{"formula": "triclinic Cr8O21", "sg": "P-1", "xc": "r²SCAN+U", "ρ [g/cc]": 3.08, "energy relative to competing phases [meV per atom]": 38}
{"formula": "TlBa2NbO6", "sg": "R-3", "xc": "hybrid DFT (HSE06)", "formation energy per atom [eV per atom]": -2.41}
{"formula": "(110)-oriented β-PtO2 surface", "xc": "DFT (r2SCAN)", "work function [eV]": 7.03}
{"formula": "rhombohedral La2WMoN6", "sg": "R3", "case": "V_N (q = 0)", "xc": "r²SCAN with the RPA's correction", "nitrogen vacancy energy E_vac with the random-phase approximation (RPA) correction [eV]": 1.24}